Compound  Space group  Method  Remark  Total magnetic moment per atom [μB per atom]
Ba2PdSn6  Amm2, No. 38  r²SCAN  -  0.00
Ca3MnN3  Cmcm, No. 63  r²SCAN  -  0.00
PrPt8P2  C2/m  r²SCAN  4f moments left out  0.00
mitrofanovite Pt3Te4  -  rev-vdW-DF2  -  0.00
ZrTa2N  I4/mmm, No. 139  r²SCAN  -  0.00
Hg3Pb4  I4/mmm  r²SCAN  -  0.00
MnSbO4  P21/c, No. 14  r²SCAN  the magnetic order is undecided  0.67
Ti4Rh7Si6  Im-3m, No. 229  r²SCAN  -  0.00
ZrAuZn2  Cmcm  r²SCAN  -  0.00
Pr3Ni4Ga2  C2/m, No. 12  r²SCAN  4f moments left out  0.00
LaY5Cu4  P4/mmm  r²SCAN  -  0.00
Ga3Ge  Fm-3m, No. 225  r²SCAN  -  0.00
Lu5Re2O12  C2/m  r²SCAN  -  0.00
Y2CuGe4O12  P-1  HSE06  the magnetic order is undecided  0.05
NdBi2O4Cl  P4/mmm, No. 123  r2SCAN+rVV10  4f moments left out  0.00
LaN2  C2/c, No. 15  rev-vdW-DF2  -  0.00
Mg3MoO6  R3, No. 146  r2SCANh  -  0.00
ZrAg2  I4/mmm  r²SCAN  -  0.00
BiNiIO6  P312, No. 149  r2SCAN+U  -  0.00
IrAl2Si2  C2/m, No. 12  r²SCAN  -  0.00
Ta2Te2S  P21/m  r²SCAN  -  0.00
ZrGeSb  P4/nmm  PBEsol  -  0.00
tetragonal ZrOS  P4/nmm  r2SCAN+rVV10  -  0.00
In2SnSe4  C2/m, No. 12  rev-vdW-DF2  -  0.00
La5CS4  I4/m, No. 87  r²SCAN  -  0.00
TiNb2C2  R-3m, No. 166  PBEsol  -  0.00
Hg8Bi  P-1, No. 2  r2SCAN+rVV10  -  0.00
CaYO2(O2)  Cm, No. 8  r²SCAN  -  0.00
LaBiSb  Cmce, No. 64  r2SCAN+rVV10  -  0.00
2H-LiTaS2  -  r2SCAN+rVV10  -  0.00
Li2Nb5C3  R-3m  r2SCAN+rVV10  -  0.00
La3Al2  Immm, No. 71  r²SCAN  -  0.00